Crystal & Case & Theory & d(Co–I) of the new bond in the first product [Å] & MBO of the newly formed Co–I bond in product 1 & Hirshfeld atomic charge of cobalt in product 1 [e] \\
\hline
gas-phase ligand exchange Co(tmeda)Cl2 + AlI3 → Co(tmeda)ClI + AlClI2 & tmeda: tetramethylethylenediamine & ωB97X-D3(BJ) & 2.53 & 0.91 & 0.23 \\